Computed values

Crystal, Symmetry, Case, Theory, Remark, Result
gas-phase oxidative addition Ir(EtCp) + CH3OH → IrH(CH3O)(EtCp), -, -, r²SCAN-D4//ωB97X-D3(BJ), the same calculation in ωB97M-V missed its lab check on activation energies; strong spin-orbit coupling is left out, enthalpic barrier at 298 K from infinitely separated reactants along the singlet reaction path -86.7 kJ mol⁻¹
single Mn atom adsorbed on monolayer MoS2, -, unreacted with the surface, GGA-PBEsol, the same calculation in r2SCAN+rVV10 missed its lab check, "adatom adsorption energy vs. free atom, sign chosen so that positive means bound 1.38 eV"
neutral Al atom interacting with a neutral Pt atom in vacuum, -, "lowest state found, repulsive part of V(R), classical collision of moving Pt with stationary Al, lab-frame projectile energy", scalar-relativistic r²SCAN, not checked against measurements, Sn(E = 823 eV) 680 eV Å²; Sn(E = 2469 eV) 1270 eV Å²; Sn(E = 8230 eV) 2210 eV Å²; Sn(E = 24691 eV) 3360 eV Å²
the reaction SiF2I* → SiFI* + F* on Si-terminated PtSi(011) (axes b < a < c), -, -, r²SCAN+rVV10//rev-vdW-DF2, not checked against measurements, "surface reaction energy ΔE, each adsorbate in its own cell -0.25 eV"
gas-phase dissociation Rh(EtCp)(CO)2 → Rh(EtCp)(CO) + CO, -, -, B2GP-PLYP-D3(BJ)//ωB97X-D3(BJ), not checked against measurements; a ground state's spin is unsure, "bond strength (BDE, 0 K) 2.48 eV"
SnO2 (P42/mnm) with Cl on 1.56% of the O sites (8.6×10²⁰ cm⁻³), -, "periodic array of neutral dopants, at the undoped r2SCAN lattice, site symmetry mm2, no spin-orbit coupling", HSE06 on r²SCAN geometries, "this method missed its lab check; another form is close in energy, and other methods may prefer it", Fermi level relative to the valence band maximum 3.887 eV; upward shift of the absorption onset energy 1.226 eV; electron optical mass 0.358 m_0; bare plasma energy 1.82 eV
supported Co_2 cluster on bare GaAs(110), -, "putative ground state, reactive adsorption included", GGA-PBEsol, "the same calculation in r2SCAN+rVV10 missed its lab check; an atom lies within the surface; it reacts with the surface, and a lower structure may well be missing", energy gain per atom on clustering of isolated adatoms (positive if clustering is favourable) 0.42 eV; ΔE per atom relative to bulk metal 1.34 eV; binding energy per atom relative to free atoms (positive = bound) 4.48 eV
"aqueous cleavage of the Ga-O bond of Ga(OH)2(H2O)-OSn(OH)3 (a cluster model of an oxide of In, Ga, Zn or Sn, such as IGZO or ITO) by F⁻", -, "plus 3 explicit H2O, etchant conc. 1 M, route beginning with attachment of the incoming group to the metal", PBE0-D3(BJ)/SMD//B3LYP-D4, "this method missed its lab check; the metal has fewer neighbors than in many solids, so may react far more easily than its film; the metal may hold too few waters; ωB97M-V's barriers on metals are below measured ones; forms with a further bridge, which can be much lower, were left out", Gibbs energy of activation at 25 °C taken as the largest increase from the reactants or any preceding minimum 21.1 kJ mol⁻¹; common logarithm of the transition-state theory (TST) rate per bond per second in 1 molar etchant at 25 °C 9.1
strontium subnitride, R-3m, -, RPBE + Boltzmann transport with electron-phonon scattering, "the same calculation in r2SCAN missed its lab check; without dispersion, so weakly bound layers or chains may lie too far apart", "electron-phonon resistivity at 295 K along [100] 8.18 μΩ·cm; electrical resistivity due to phonon scattering at 295 K, current along c 109 μΩ·cm; 295 K lattice-scattering resistivity ρph (harmonic mean over the three principal axes) 11.8 μΩ·cm; λ_mfp at 295 K, from ρλ/ρe-ph 29.3 nm"
rutile SnO2, P42/mnm, "In on Sn's site next to interstitial H, charge 0, atom: In with 6 O at 2.09 to 2.29 Å, part of the defect", r²SCAN ΔSCF, "such values missed their lab check, which had only other elements", In 3d core-level binding energy shift relative to substitutional In on the Sn site in charge state -1 0.65 eV; initial-state contribution to the In 3d core-level shift relative to substitutional In on the Sn site in charge state -1 0.66 eV; final-state contribution to the In 3d core-level shift relative to In on the Sn site in charge state -1 -0.01 eV
4H-SiC, P63mc, "interstitial Cu, 4H polytype, charge +1, no free-carrier scattering, 1e20 defects/cm³", PBEsol (partly with r²SCAN force constants) + T-matrix and Boltzmann transport, "the same calculation in r2SCAN missed its lab check on dopants that give free carriers; the defect's scattering is probably a little low; from a small supercell, whose images affect the defect strongly", lattice thermal conductivity perpendicular to the c axis at 300 K 180 W/m-K; lattice thermal conductivity along the c axis at 300 K 158 W/m-K
neutral Nb atom interacting with a neutral Cs atom in vacuum, -, "lowest potential curve found, separated-atom asymptote set to zero", scalar-relativistic MP2, not checked against measurements, pair potential V(r) at r = 1.4 Å 59.35 eV; pair potential V(r) at r = 1.5 Å 39.80 eV; pair potential V(r) at r = 1.6 Å 26.59 eV; pair potential V(r) at r = 1.8 Å 11.48 eV; pair potential V(r) at r = 2.6 Å -0.308 eV
Si(111) with one H on each top Si atom, -, "etch step (*Si)2SiF2 + HCl(g) → (*Si)SiClF2 + *SiH (HCl breaking the Si-Si back bond; once the site has reacted with 1 HF), 1.15 nm^2 surface supercell", r²SCAN+rVV10, -, "Si-Cl separation at the saddle point (bond formed in the reaction) 2.65 angstrom; Si-H separation at the saddle point (bond formed in the reaction) 1.81 angstrom; Cl-H separation at the saddle point (bond broken in the reaction) 1.67 angstrom; r‡(Si-Si), bond cleaved in the reaction 2.70 angstrom; ν_imag of the transition state (lower bound) 719 cm^-1"
"interstitial Tl atom in amorphous hydrogenated silicon nitride, a-SiN:H, containing 20 at.% H", -, EF halfway between the valence and conduction band edges, HSE06 on r²SCAN geometries, not checked against measurements; the glass is a bond-switching model; the guest binds to a flaw of the glass in some cells, minimum-energy charge state q 1 e
ion-pair production in the gas phase (e + SiCl2I2 → SiClI2⁺ + Cl⁻ + e), -, -, CCSD(T)//ωB97X-D3(BJ), not checked against measurements, reaction threshold energy from thermochemistry at 0 K 8.24 eV
"indium zinc oxide (amorphous, 2 In per 1 Zn)", -, "O atom (neighbours Zn at 2.01 Å (which has 4 O), In at 2.17 Å (6 O), In at 2.18 Å (5 O), In at 2.32 Å (6 O); 2.54 Å from the defect) at interstitial H (charge 0; as H on metal; nearest metals Zn at 1.7 Å, In at 2.3 Å, Zn at 2.4 Å, Zn at 2.6 Å and In at 3.2 Å)", r²SCAN, a learned potential made the glass; the structure isn't a minimum in HSE06; this form is never the stable one in HSE06, s-projected atomic spin population (PAW sphere) 0.004 electrons; p component of the local spin magnetization in the PAW sphere 0.119 electrons